DFT results

When Sn solute at the hcp Ru Σ7 (0001) twist grain boundary (solute swapped for a Ru atom 1.1 Å from the plane of the boundary, one per 1.33 nm² of boundary area) is calculated with DFT (r2SCAN) (remark: this method missed its lab check), the dopant or impurity segregation energy, bulk Ru substitutional site as zero (negative if trapped) is -0.64 eV.